DFT results

Task: estimate the DFT (LDA) result for LaAu₂Sn₂ (P2₁/m, #11) (remark: doubtful: it includes the strain energy of another functional's geometry).
Answer: E_form -0.65 eV/atom

Task: estimate the DFT-r2SCAN result for BiSO3F (P21/m).
Answer: E_form -1.55 eV/atom

Task: estimate the DFT-PBEsol result for Ti₂W₃C₂N₃ (P3m1, #156).
Answer: E_form -0.74 eV/atom

Q: What does LAK give for NaAu₃TiS₄ (P4̄3m, #215)?
A: The E_form is -0.71 eV/atom.

Task: estimate the PBEsol+SOC result for AlZrSiN (P6₃mc, #186) (remark: doubtful: it includes the strain energy of another functional's geometry).
Answer: E_form -0.43 eV/atom

Q: What does DFT (LDA) give for K₂SiH₆ (P3̄m1, #164)?
A: The E_form is -0.30 eV/atom.

Task: estimate the MS2 result for BaBiS3 (Imma) (remark: doubtful: it includes the strain energy of another functional's geometry).
Answer: E_form -0.98 eV/atom

Task: estimate the SG4 result for Lu₂S₂BrI (Pmm2, #25) (remark: doubtful: it includes the strain energy of another functional's geometry).
Answer: E_form -1.86 eV/atom

Q: What does SCAN give for Ru₂W₃C₂N₃ (P6̄m2, #187)?
A: The E_form is 0.21 eV/atom.

Task: estimate the DFT-PBEsol result for In₃P₂N (I4̄m2, #119).
Answer: E_form -0.03 eV/atom

Q: What does DFT-PBEsol give for Ag2Zn2In2TeSe5 (P1)?
A: The E_form is -0.42 eV/atom.

Q: What does optB86b-vdW give for In2SSe2 (R-3m)?
A: The E_form is -0.53 eV/atom.

Task: estimate the rMS-RPBEl result for YAgSSe (Cmm2, #35).
Answer: E_form -1.26 eV/atom

Task: estimate the TM result for Ga₃Al₂As₄Sb (R3m, #160).
Answer: E_form -0.28 eV/atom

Q: What does OFR2 give for InAl3PSb3 (Pmm2)?
A: The E_form is -0.25 eV/atom.

Q: What does DFT-HSE06 give for W2TaVC4 (R-3m)?
A: The E_form is -0.18 eV/atom.